DFT results

According to hybrid DFT (HSE06), substitutional Ga on the Ge site (Ga(Ge)) (site 2 of 2) in Ge2Si3C3 (Pm, no. 6) (1 out of 8) has a mean density of states in a window of roughly ±0.4 eV centred on E_F of 0.107 states/eV per atom.
According to DFT-PBEsol, Pd substituting for Cu in AgCu2PS4 (Pmn21) (25% Pd) (remark: doubtful) has a total magnetization of the cell of 0.498 μB and a largest atomic spin magnetic moment of 0.165 μB.
At the DFT (r2SCAN) level, substitutional In on the Si site (In(Si)) (site 3 of 3) in NbSi7C8 (P-4m2, no. 115) (1 out of 14) shows an a of 6.325 angstrom, a lattice constant c of 4.470 angstrom, a doped-site bond distance d_avg, averaged over the 4 nearest neighbours of 2.147 angstrom and a change in cell volume per atom of 3.058 %.
According to DFT (r2SCAN), the Sr6RhSb2(10-10) surface (P-62m, no. 189) (15.0 Å thick film) has a ⟨d_NN⟩ of 3.246 angstrom, a vertical distance between the film's topmost and bottommost nuclei of 13.95 angstrom and a shortest interatomic distance of 3.113 angstrom.
According to DFT (r2SCAN), a neutral Pt vacancy (V(Pt)) (4-fold site) in Y2Pt3AgGe4 (P-4m2, no. 115) (calculated in a cell of 30 atoms) has a mean density of states in a window of roughly ±0.4 eV centred on E_F of 0.376 states/eV per atom.
At the DFT-PBEsol level, the L10 VPt(101) surface (6.6 Å thick film) shows a mean density of states in a window of roughly ±0.2 eV centred on E_F of 1.062 states/eV per atom.
At the r2SCAN+rVV10 level, a neutral Hf vacancy (V(Hf)) in HfRh3B (Pm-3m, no. 221) (calculated in a cell of 35 atoms) (remark: doubtful: the moment doesn't fit the electron count, so bands are partly filled on this k-mesh) shows a total magnetization of the cell of 1.299 μB and a largest atomic spin magnetic moment of 0.073 μB.
In the lab, KIO3 (P1) shows an optical gap of 4.02 eV (single crystal, 298 K, optical absorption edge). According to hybrid DFT (HSE06), KIO3 (potassium iodate) (R3, no. 146) has a computed widest DOS gap near the Fermi level E_F of 4.155 eV and a computed occupied-unoccupied gap of 4.155 eV.
At the MS-PBEl level, Pb substituting for Al in HfTi2Al4 (I4/mmm) (1 in 16) (remark: doubtful: it includes the strain energy of another functional's geometry) shows a substitution energy E_sub of 0.89 eV.
At the hybrid DFT (HSE06) level, the Pb2HgS2I2(010) surface (C2/m, no. 12) (8.9 Å thick film) shows a ⟨d_NN⟩ of 2.667 angstrom, a vertical distance between the film's topmost and bottommost nuclei of 7.323 angstrom and a shortest interatomic distance of 2.353 angstrom.
At the r2SCAN+SOC level, Rh substituting for Pd in delafossite PdCoO2 (R-3m) (25% Rh) shows a mean density of states in a window of roughly ±0.4 eV centred on E_F of 0.314 states/eV per atom.
According to SevenNet-l3i5 (machine-learned potential), PtTe5 (P2/m, no. 10) has an isotropic shear modulus μ (Hill approximation) of 12.66 GPa, a modulus of elasticity (Hill average) of 32.20 GPa, a Poisson's ratio from the Hill-averaged bulk and shear moduli of 0.272, a polycrystalline P-wave velocity of 2.282 km s⁻¹, a transverse elastic wave velocity in the polycrystal of 1.278 km s⁻¹ and a Debye temperature Θ_D from the average sound velocity of 136.7 K.
At the GAM level, HfTi5N5 (C2/m, no. 12) shows a mean density of states in a window of roughly ±0.4 eV centred on E_F of 0.487 states/eV per atom.
According to DD-RSH-CAM, substitutional Al on the B site (Al(B)) (site 2 of 2) in beta-copper tetraborate (1 out of 16) has a computed occupied-unoccupied gap of 8.894 eV, a total magnetization of the cell of 4 μB and a largest atomic spin magnetic moment of 0.903 μB.
According to PBEsol+DMFT, substitutional Pt on the Cu site (Pt(Cu)) in Ni3Cu2Ga (P-3m1, no. 164) (1 out of 12) has a largest paramagnetic-state d-shell local moment at long times of 0.105 μB and a largest instantaneous d-shell magnetic moment of 0.996 μB.
At the PET-MAD-S 1.6 (machine-learned potential) level, LaAu2ZnGa2 (P-3m1) shows a V/N of 19.9 Å3/atom.
According to DFT (r2SCAN), a (110) film of Ni2AgSi (about 8 Å thick (on the ordered crystal's own axes), with Zn for the outermost Ag) has an E_vac − E_F of 4.62 eV.
At the DFT (LDA) level, the ordered PbS0.4Se0.2Te0.4(010) surface (C2/m, no. 12) (4.4 Å thick film) shows an ionization potential of 4.78 eV.
According to DFT (r2SCAN), Y2CoNiO6 (R-3) has a largest atomic spin magnetic moment of 1.492 μB.
According to DFT (r2SCAN), substitutional Lu on the Y site (Lu(Y)) in YHfCo4 (F-43m, no. 216) (1 out of 4) has a substitution energy E_sub of -0.48 eV.
At the PET-OMat-S (machine-learned potential) level, ordered In0.125Ga0.625Al0.25P0.25As0.75 (Fmm2, no. 42) shows an isotropic shear modulus μ (Hill approximation) of 37.66 GPa, a modulus of elasticity (Hill average) of 94.15 GPa, a frequency of the highest optical mode at Γ in the computed cell of 393.0 1/cm, an energy relative to the composition-weighted average of In3AlPAs3 and Ga3AlPAs3 in their Pmm2 forms of 6.936 meV per atom, a Poisson's ratio from the Hill-averaged bulk and shear moduli of 0.250 and an estimated Vickers hardness (empirical correlation) of 5.687 GPa.
According to DFT-PBEsol, the Rb2NaMnO4(010) surface (P21/m, no. 11) (11.9 Å thick film) has an ionization potential of 3.33 eV.
According to DFT-PBEsol, the La2OSe2(100) surface (Cmc21, no. 36) (8.3 Å thick film) has an electron affinity of 2.67 eV.
According to DFT-PBEsol, a neutral Nd vacancy (V(Nd)) in NdIrSi3 (I4mm, no. 107) (25 atoms per supercell, pure elements as reference) has a formation energy of 4.66 eV.